Simulation summary

Formula & Space group & Case & Theory & Remark & Result \\
\hline
Pb$_4$SbAsBr$_2$ & I$\bar{4}$m2, no. 119 & (001) biaxial strain, ε$_∥$ = +4.5%, ε$_⊥$ = 0 & DFT (PBEsol) & - & strain energy per atom 36.88 meV/atom; average in-plane stress (tensile positive) 3.776 GPa \\
tetragonal HgMn$_{4}$O$_{5}$ & I4/m, tetragonal & spins alternating (001) planes & PBEsol+SOC & doubtful: it includes the strain energy of another functional's geometry & total energy relative to the ferromagnetically initialized calculation -79.71 meV per Mn atom \\